First-principles data

rhombohedral MgRh$_2$TiO$_6$ (R3, rhombohedral) | PBEsol, quasi-harmonic to first order | α$_L$ (directional mean, 300 K, PBEsol) 5.5 ppm/°C | DFT-PBEsol average linear TEC in the range 300–1000 K 7.2 ppm/°C | mode-averaged Grüneisen parameter at 300 K calculated with the PBEsol functional 1.16 | (∂P/∂T)_V at 300 K from PBEsol 3.46 MPa/K